Computed values

When an O atom (bonded to 1 Ga and 2 Zn; 2.75 Å from the defect) at interstitial H (charge -1; as a hydroxyl; nearest metals Ga at 2.4 Å, In at 2.4 Å, Zn at 2.4 Å, In at 2.7 Å and Ga at 3.4 Å) in a-InGaZnO4 (cooling rate 3 K/ps) is calculated with r2SCAN meta-GGA (remark: not checked against measurements; a learned potential made the glass; metals trap two of the electrons, and in HSE06 such forms are almost never as stable as charge +1; includes a lasting rearrangement of the glass; without the cell's charged background, about 0.2 eV higher per unit of positive charge; with the core hole its sign may differ), the O 1s binding energy shift without final-state effects, relative to the O average in the defect-free film is -0.13 eV and the initial-state ΔBE(O 1s) vs. the same atom without the defect is 0.17 eV.